Computed values

Q: What does MACE-MPA-0 (machine-learned potential) give for silicon at the carbon position (Si_{C}) in tetragonal La₃Rh₂C₂N₃ [I4/mmm] (substitution level 1/10)?
A: The substitutional energy is -2.64 eV.